Calculated properties

hybrid DFT (HSE06) run on Hf2Al in I4/mcm finished: theoretical electronic band gap = 0.00 eV